Calculated properties

formula  space group  system  theory  DOS near E_F (about ±0.4 eV) [states/eV per atom]
Ni2BC  Amm2  3 + 3 superlattice  PBEsol  0.468